DFT results

Formula & Space group & System & Theory & Remark & Result \\
\hline
O atom loss from gas-phase AsOF3⁻ to give AsF3⁻ & - & - & ωB97M-V//ωB97X-D3(BJ) & not checked against measurements; unsure, as CCSD(T) disagrees & dissociation energy at 0 K 4.13 eV \\
AlSc & Pm-3m & Sc-site Cl & r2SCAN + defect scattering theory & not checked against measurements; may depend on the cell's size & residual resistivity in the dilute limit 49.3 μΩ cm per at.% \\